The reaction SiH3CH3(g) + H* → SiH2CH3* + H2(g) (exchange with a surface group; the molecule's Si atom gives one of its own H atoms to the leaving group, and takes the surface's) at a surface Si atom on H-terminated Si(110) (1.25 nm² cell) was studied in HSE06-D3(BJ)//r²SCAN+rVV10 (remark: its k-points omit Γ, so the gap may be too wide), where its calculated thin-slab band gap with surface states for the starting surface equals 2.51 eV, its highest occupied level of the slab relative to the vacuum level before the reaction equals -5.53 eV, its pre-reaction slab LUMO (vs. vacuum) equals -3.02 eV, its calculated HOMO–LUMO gap of the thin slab at the TS (including surface states) equals 2.51 eV, its calculated band gap of the thin slab after the reaction step (surface states included, any gas-phase product removed) equals 2.49 eV and its post-reaction HOMO level of the slab relative to E_vac (any gaseous by-product removed) equals -5.40 eV.
Within HSE06-D3(BJ)//r²SCAN+rVV10, the etch step (*O)2Si(OH)2 + HCOOH(g) → (*O)Si(OCHO)(OH)2 + *OH (HCOOH breaking the Si-O back bond; once the site has reacted with 1 H2O) on SiO₂(101) surface in the α-cristobalite phase with a silanol number of 4.9 OH/nm² (single silanols) (1.63 nm² cell) is found to have a calculated electronic band gap of the thin slab prior to the step, with surface states included of 7.73 eV, a highest occupied level of the slab relative to the vacuum level before reaction of -9.36 eV, an E_LUMO (slab, before reaction, vs. vacuum) of -1.63 eV, a calculated HOMO–LUMO gap of the thin slab at the transition state, including surface states of 6.65 eV and a calculated energy gap Eg of the thin slab with its surface states after reaction, before product desorption of 7.32 eV.